Computed values

1. TaMo in I4/mmm, #139, Ti substitutional on Ta (Ti_{Ta}) (8-fold site), 1 in 16: PBEsol electronic density of states near the Fermi level (within about 0.4 eV) 0.694 states/eV per atom
2. CaNiGe in P4/nmm, #129: SevenNet-0 (machine-learned potential) formation energy per atom -0.6 eV per atom
3. Pt₁₃Ag₃ in Amm2, #38, neutral Ag vacancy (V_{Ag}) (next to 2 Ag and 10 Pt), 32-atom cell: GAM electronic density of states near the Fermi level (within about 0.4 eV) 1.261 states/eV per atom
4. La₂YLuO₄Te₂ in Amm2, #38: TM (remark: doubtful: the cell isn't fully relaxed) average volume per atom 20 Å3/atom
5. Bi₂FeAlO₆ in R-3, #148, Cd substitutional on Fe (Cd_{Fe}), 1 in 4: TASK (remark: not the ground state) total spin magnetic moment of the cell 14 Bohr magnetons, largest on-site spin moment 4.097 Bohr magnetons
6. alpha-NiMoO₄, Pd substitutional on Ni (Pd_{Ni}) (site 2 of 2), 1 in 4: PBEsol total spin magnetic moment of the cell 8 Bohr magnetons, largest on-site spin moment 1.534 Bohr magnetons
7. Cd3ZnSe4 in I-42m: PBEsol B_0 56 GPa
8. PbSnSTe (010) in P2₁/m, #11, 8.6 Å film: HSE06 calculated band gap 1.5 eV
9. ordered Sc₀.₁₂₅In₀.₈₇₅N in C2/m, #12, neutral interstitial Li (Liᵢ), 32-atom cell, from the pure elements: optB88-vdW (remark: doubtful: it includes the strain energy of another functional's geometry) formation energy 2.5 eV
10. In2Sb4Te9 in Cm: MACE-MPA-0+D3(BJ) (machine-learned potential) lowest q = 0 optical phonon frequency ν_opt (minus sign if imaginary) 39.85 1/cm
11. Ga₂BiSbO₈ in Cmmm, #65, neutral Bi vacancy (V_{Bi}), 48-atom cell, from the pure elements: r2SCAN formation energy 11.1 eV
12. SrAuP (100) in I4₁md, #109, 4.3 Å film: r2SCAN+D3(BJ) surface energy per unit area 1.1 J/m2